Computed values

Crystal & Space group & Case & Theory & Theoretical band gap E$_g$ [eV] \\
\hline
YLuO$_3$ (11$\bar{2}$0) & P3m1 & 5.4 Å film & HSE06@PBE & 3.8 \\